Calculated properties

| Compound | Space group | System | Functional | Remark | Result |
|---|---|---|---|---|---|
| CdGaSbTe | R3m | holes | HSE06 + SOC | - | highest power factor over relaxation time (300 K) 3.8 ×10¹⁰ W/(m K² s); highest power factor over relaxation time (600 K) 13 ×10¹⁰ W/(m K² s); highest power factor over relaxation time (900 K) 25 ×10¹⁰ W/(m K² s) |
| TiW | Fd-3m, no. 227 | - | r2SCAN | - | zero point swelling 0.18 % of volume; volume at 300 K 16.20 Å³/atom; density at 300 K 11.88 g/cm³; static bulk modulus 193 GPa; bulk modulus at 0 K 192 GPa; bulk modulus at 300 K 190 GPa |
| K2O6Si2Zn | C2221, no. 20 | - | r2SCAN | - | vibrational free energy (50 K) 76 meV/atom; vibrational free energy (100 K) 74 meV/atom; vibrational free energy (200 K) 63 meV/atom; vibrational free energy (298 K) 45 meV/atom; vibrational free energy (600 K) -44 meV/atom; vibrational free energy (1000 K) -216 meV/atom |
| NiRuSb2Ti2 | I-42d, no. 122 | - | r2SCAN + SOC | The undoped crystal's own electrons and holes change the coefficient by 10 μV/K or more up to 10¹⁹ per cm³ at 600 K and up to 10²⁰ at 900 K, and the second set's often at heavier doping and lower temperature too. Those values, of which some even have their sign reversed, hang on the gap, and on giving electrons and holes the same relaxation time. HSE06 gives these bands a gap of 0.75 eV | undoped Seebeck coefficient (300 K) 17 μV/K; undoped Seebeck coefficient (600 K) -8 μV/K; undoped Seebeck coefficient (900 K) -16 μV/K |
| F2FeO2Sb | C2/c, no. 15 | - | r2SCAN+U | without LO-TO splitting | highest zone-center phonon frequency 707 cm⁻¹ |
| AgBiSeS | P63mc | holes | HSE06 + SOC | - | Seebeck coefficient at 300 K (doping 1e+18 per cm³) 679 μV/K; Seebeck coefficient at 300 K (doping 1e+19 per cm³) 481 μV/K; Seebeck coefficient at 300 K (doping 1e+20 per cm³) 290 μV/K; Seebeck coefficient at 300 K (doping 1e+21 per cm³) 132 μV/K |
| BaCu2F2S2Sr | P4mm, no. 99 | - | r2SCAN | - | rms displacement at 298 K (Ba, c) 0.093 Å; rms displacement at 298 K (Ba, perpendicular to c) 0.086 Å; rms displacement at 298 K (Sr, c) 0.092 Å; rms displacement at 298 K (Sr, perpendicular to c) 0.091 Å; rms displacement at 298 K (Cu, c) 0.130 Å; rms displacement at 298 K (Cu, perpendicular to c) 0.158 Å |
| CNZr2 | R-3m, no. 166 | - | r2SCAN | - | phonon energy below which half of the resistivity at 77 K lies 23 meV |
| Ag2S4SiZn | Pmn21, no. 31 | - | r2SCAN | - | rms displacement at 298 K (Ag, a) 0.200 Å; rms displacement at 298 K (Ag, b) 0.146 Å; rms displacement at 298 K (Ag, c) 0.145 Å; rms displacement at 298 K (Zn, a) 0.118 Å; rms displacement at 298 K (Zn, b) 0.122 Å; rms displacement at 298 K (Zn, c) 0.123 Å |
| AgAlCd2S4 | I-42m, no. 121 | - | r2SCAN | - | highest phonon frequency 459 cm-1; highest longitudinal phonon frequency at gamma 459 cm-1; mean phonon frequency 201 cm-1; Debye temperature of the mean phonon frequency 386 K; widest phonon gap 61 cm-1; zero point energy 37.4 meV/atom |
| As2CaMgSr | Cmc21, no. 36 | - | r2SCAN+rVV10 and r2SCAN | - | strongest Raman line 77 cm-1; strongest Raman line percent of area 16; strongest Raman line efficiency 310 ×10⁻⁹ per cm per sr; total Raman efficiency 2000 ×10⁻⁹ per cm per sr; mean electronic permittivity 7.73 |
| LaNi2Si | R-3m | - | r2SCAN | - | mean on site force constant (La) 72 N/m; mean on site force constant (Ni) 126 N/m; mean on site force constant (Si) 149 N/m |
| In2S2Se2Sr | Cccm, no. 66 | - | r2SCAN+rVV10 | - | rms displacement along one axis at 0 K (Sr) 0.047 Å; rms displacement along one axis at 0 K (In) 0.042 Å; rms displacement along one axis at 0 K (Se) 0.045 Å; rms displacement along one axis at 0 K (S) 0.055 Å |
| Ac2Cl2Ge | P-3m1, no. 164 | evaluated at temperature T = 300 K | r2SCAN+rVV10 | - | cubic forces at classical thermal displacements percent of harmonic 20; four phonon percent of heat carrying phonons scattering 6; tunnelling percent of conductivity 3 |
| monoclinic KYW | - | - | r2SCAN | - | vibrational free energy (50 K) 68 meV/atom; vibrational free energy (100 K) 67 meV/atom; vibrational free energy (200 K) 56 meV/atom; vibrational free energy (298 K) 38 meV/atom; vibrational free energy (600 K) -52 meV/atom; vibrational free energy (1000 K) -226 meV/atom |
| ErBi2O4Br | P4/mmm | - | r2SCAN + SOC | - | undoped conductivity over relaxation time (900 K) 0.00025 ×10¹⁸ per Ω m s |